Simulation summary

interstitial H in the Si4O5N2/Si(001) interface region, 0.1 Å into the Si from interface 1, bonded to 1 N at charge +1, bonded to 1 Si at charge -1
functional: TASK
remark: one site in one model; shallow levels aren't counted
thermodynamically stable charge state with the Fermi level at the Si valence band maximum: 1 e
stable charge state at the Si CBM: -1 e

Si dangling bond back-bonded to three Si atoms near the HfO2/Si(001) interface, in the silicon layer, 0.7 Å away from interface 2 with HfO2, bottom (001) face
functional: HSE06
remark: one site in one model; shallow levels aren't counted
thermodynamically stable charge state with the Fermi level at the Si valence band maximum: 0.00 e
stable charge state at the Si CBM: -1 e

SiO2 on (110)-oriented Si, Si dangling bond (backed by three Si, a centre of the Pb family) near the interface, at a depth of 0.8 Å in the Si from interface 2
functional: HSE06
remark: one site in one model; shallow levels aren't counted
thermodynamically stable charge state with the Fermi level at the Si valence band maximum: 1 e
stable charge state at the Si CBM: 0.00 e

interstitial H near the interfaces of the HfO2/SiO2/Si(001) structure, 0.2 Å from interface 1 into the Si, upper Si(001)–SiO2 interface, q = +1: bonded to 2 Si, q = -1: bonded to 1 Si
functional: HISS
remark: one site in one model; shallow levels aren't counted
thermodynamically stable charge state with the Fermi level at the Si valence band maximum: 1 e
stable charge state at the Si CBM: -1 e

nitrogen vacancy near the Si3N4/Si(001) interface, at a depth of 2.3 Å in amorphous Si3N4 from interface 2, 3-fold coordinated by Si
functional: r²SCAN
remark: one site in one model; shallow levels aren't counted; includes a wider rearrangement of the stack; probably a metastable form
thermodynamically stable charge state with the Fermi level at the Si valence band maximum: 1 e
stable charge state at the Si CBM: -1 e

O vacancy near the interface of Hf0.5Zr0.5O2/SiO2 on Si(001), 0.9 Å into the amorphous Hf0.5Zr0.5O2 from interface 3, the second interface of SiO2 with Hf0.5Zr0.5O2, at a site bonded to 1 Si + 2 Zr
functional: HISS
remark: one site in one model; shallow levels aren't counted; includes a wider rearrangement of the stack; a lower structure may be missing
thermodynamically stable charge state with the Fermi level at the Si valence band maximum: 2 e
stable charge state at the Si CBM: 0.00 e

near-interface dangling-bond defect on a Si atom bonded to three other Si atoms, in ZrO2/SiO2 on (001) silicon, 0.6 Å deep in Si, interface 1, top SiO2/Si(001) interface
functional: r²SCAN
remark: one site in one model; shallow levels aren't counted
thermodynamically stable charge state with the Fermi level at the Si valence band maximum: 0.00 e
stable charge state at the Si CBM: -1 e

Si dangling bond back-bonded to two Si and one O near the Al2O3/Si(001) interface, in the silicon layer, 0.6 Å away from interface 2 with Al2O3, bottom (001) face
functional: HSE06
remark: one site in one model; shallow levels aren't counted
thermodynamically stable charge state with the Fermi level at the Si valence band maximum: 1 e
stable charge state at the Si CBM: -1 e